DFT results

Formula  Case  Functional  Remark  Energy relative to the polar form [meV per 4-atom cell]
an SnS-type monolayer of Pb2STe (Pb and S above, Pb and Te below)  in a form with the polar displacement along the diagonal, on its own relaxed lattice  r2SCAN  not checked against measurements  19.01
an SnS-type monolayer of Si2STe (Si and S above, Si and Te below)  in a form with the cell's two metals shifted opposite ways, on the polar form's lattice  r2SCAN+rVV10  not checked against measurements; the gap closes away from the polar form, so it's sensitive to the k-mesh  291.34